Simulation summary

crystal, space group, method, permittivity at 633 nm (ε1), permittivity at 633 nm (ε2)
Au4Cu2Sr3, C2/m, DFT (r2SCAN), -4.4, 11